Calculated properties

[r²SCAN] Sr6NiPd in P-31c: resistivity times mean free path along worst axis = 63.2 ×10⁻¹⁶ Ω m², spin polarisation of current = 7 %